wurtzite cadmium sulphide by GLLB-SC → calculated smallest direct gap 2.464 eV; vs experiment: band gap 2.42 eV (hexagonal)